Calculations on orthorhombic Zn3ZrSc (010) (Cmcm, No. 63) (12.7 Å thick layer) with r2SCAN+D3(BJ)-ATM yield a density of states within about 0.2 eV of the Fermi level of 0.753 states/eV per atom.
With WC, we obtain for the (11-20) surface of BaAuSn (P-6m2) (12.2 Å film) a density of states within about 0.2 eV of the Fermi level of 0.597 states/eV per atom.
Calculations on monoclinic Ti4CN3 (110) (P2/c, No. 13) (7.6 Å thick layer) with r2SCAN yield a density of states within about 0.2 eV of the Fermi level of 0.268 states/eV per atom.
Calculations on the (100) surface of ScPd7Ga2 (I4/mmm) (6.0 Å film) with r2SCAN yield a density of states within about 0.2 eV of the Fermi level of 0.376 states/eV per atom.
Calculations on rhombohedral Al3Cu3Ag (11-20) (R3m, No. 160) (5.5 Å thick layer) with HSE06 (remark: doubtful: the cells may differ in a second way, such as a distortion that only some of them made, so their differences needn't come from the stated change) yield a density of states within about 0.2 eV of the Fermi level of 0.275 states/eV per atom.
With r2SCAN, we obtain for hexagonal IrRu3 (0001) (P63/mmc, No. 194) (8.6 Å thick layer) a density of states within about 0.2 eV of the Fermi level of 1.073 states/eV per atom.
Calculations on tetragonal GaNiPdMn (100) (I-4m2, No. 119) (9.5 Å thick layer) with MGGAC yield a density of states within about 0.2 eV of the Fermi level of 0.513 states/eV per atom, a spin polarisation near the Fermi level of -14.85 % and a largest spin moment on one atom of 4.348 μB.
With PBEsol, we obtain for the (10-10) surface of Po (R-3m) (8.2 Å film) a density of states within about 0.2 eV of the Fermi level of 0.357 states/eV per atom.
Calculations on cubic AuSn (110) (Pm-3m, No. 221) (12.3 Å thick layer) with MS0 yield a density of states within about 0.2 eV of the Fermi level of 0.410 states/eV per atom.
With PBEsol, we obtain for tetragonal Ag3IrY4 (110) (P4/mmm, No. 123) (7.4 Å thick layer) a density of states within about 0.2 eV of the Fermi level of 0.817 states/eV per atom.
Calculations on the (110) surface of Sc5Sb4S (I4/mmm) (8.6 Å film) with PBEsol yield a density of states within about 0.2 eV of the Fermi level of 0.328 states/eV per atom.
With r2SCAN, we obtain for the (10-10) surface of Mn3Ni (P63/mmc) (8.5 Å film) a density of states within about 0.2 eV of the Fermi level of 0.876 states/eV per atom.
With OFR2, we obtain for the (100) surface of Pd5Sn (C2/m) (16.5 Å film) a density of states within about 0.2 eV of the Fermi level of 0.799 states/eV per atom.
With SG4, we obtain for the (11-20) surface of LaPt2PdSi2 (P-3m1) (10.5 Å film) a density of states within about 0.2 eV of the Fermi level of 0.491 states/eV per atom.
Calculations on rhombohedral AlPtCaSr (11-20) (R3m, No. 160) (6.5 Å thick layer) with r2SCAN (remark: doubtful) yield a density of states within about 0.2 eV of the Fermi level of 0.815 states/eV per atom.
With PBEsol, we obtain for trigonal BiFr2F6 (10-11) (P-3m1, No. 164) (7.6 Å thick layer) (remark: doubtful: the average over energy may be far from the value at the Fermi level itself, and can even change the other way) a density of states within about 0.2 eV of the Fermi level of 0.566 states/eV per atom.
Calculations on trigonal V2Nb2CN3 (P3m1, No. 156) with PBEsol yield a density of states within about 0.2 eV of the Fermi level of 0.420 states/eV per atom, a shear modulus (Hill average) of 184.8 GPa, a Young's modulus (Hill average) of 467.0 GPa, an elastic constant C11 of 590.7 GPa, an elastic constant C12 of 202.8 GPa and an elastic constant C13 of 175.5 GPa.
With HISS, we obtain for a slab cut parallel to the (11-20) plane of Bi2SnHg (film thickness ~9 Å, {110}-oriented with respect to the parent cubic axes, Zn in place of the outermost Hg) (remark: doubtful) a density of states within about 0.2 eV of the Fermi level of 0.429 states/eV per atom.
With HSE06, we obtain for tetragonal RhBaGe3 (100) (I4mm, No. 107) (4.5 Å thick layer) a density of states within about 0.2 eV of the Fermi level of 0.513 states/eV per atom.
With PBEsol, we obtain for cubic MnMoV2 (110) (Fm-3m, No. 225) (8.3 Å thick layer) a density of states within about 0.2 eV of the Fermi level of 0.955 states/eV per atom.
Calculations on tetragonal Cu5HfSc4 (110) (P4/mmm, No. 123) (9.0 Å thick layer) with PBEsol yield a density of states within about 0.2 eV of the Fermi level of 1.016 states/eV per atom.
With vdW-DF3-opt2, we obtain for tetragonal AgPt4 (I4/m, No. 87) a density of states within about 0.2 eV of the Fermi level of 1.235 states/eV per atom.
Calculations on the (10-10) surface of NiAs-type CoS (P63/mmc) (5.7 Å film) with r2SCAN yield a density of states within about 0.2 eV of the Fermi level of 0.960 states/eV per atom.
Calculations on Mn2AsSb (P-6m2) with r2SCAN yield a density of states within about 0.2 eV of the Fermi level of 0.419 states/eV per atom, a mean Fermi velocity of 5.622 10⁵ m/s, a spin polarisation near the Fermi level of 9.17 % and a largest spin moment on one atom of 3.949 μB.